DFT results

Formula	Space group	System	Theory	Mean width of the phonons, as a share of their frequency, at 300 K by the Boltzmann equation in r2SCAN, with one element's mass changed [%]	Share of the lattice thermal conductivity that is tunnelling between modes at 300 K by the Boltzmann equation in r2SCAN, with one element's mass changed [%]	Share of the heat-carrying phonons' scattering that is by four-phonon collisions at 300 K by the Boltzmann equation in r2SCAN, with one element's mass changed [%]	Free path beyond which half of the heat is carried at 300 K by the Boltzmann equation in r2SCAN, with one element's mass changed [nm]
InTe$_{2}$Y$_{3}$	Immm, no. 71	temperature: 300, mass of: In, mass: 27.0	Boltzmann equation in r²SCAN+rVV10, with In's mass set to 27	0.62	1.29	12.5	40.4
UWO5	P2221	temperature: 300, mass of: W, mass: 48.0	Boltzmann equation in r²SCAN, with W's mass set to 48	1.68	4.03	8.5	23.3
Pr3GaTe2	C2/m	temperature: 300, mass of: Ga, mass: 200.0	Boltzmann equation in r²SCAN+rVV10, with Ga's mass set to 200	0.50	2.00	11.0	49.3
In$_{2}$N$_{2}$Ti$_{3}$Zr	P3m1, no. 156	temperature: 300, mass of: Zr, mass: 47.9	Boltzmann equation in r²SCAN, with Zr's mass set to 47.9	0.72	0.39	6.2	30.7